* CsCl-type GdCd: r2SCAN shear elastic modulus 25 GPa, Young's modulus 66 GPa
* BaPbSi2O6 [No. 63]: r²SCAN+rVV10 shear elastic modulus 39 GPa, Young's modulus 99 GPa
* ZrCuGe [No. 62]: r2SCAN shear elastic modulus 79 GPa, Young's modulus 200 GPa
* Mg4HfN4 [No. 63]: r2SCAN shear elastic modulus 68 GPa, Young's modulus 174 GPa
* RbPt2Se3 [No. 166]: r²SCAN+rVV10 shear elastic modulus 17 GPa, Young's modulus 43 GPa
* Zr2RhCu [No. 225]: r2SCAN shear elastic modulus 30 GPa, Young's modulus 84 GPa
* CuGa2AsS2 [No. 119]: r2SCAN shear elastic modulus 41 GPa, Young's modulus 105 GPa
* SrCaMgTeO6 [No. 7]: r2SCAN shear elastic modulus 79 GPa, Young's modulus 199 GPa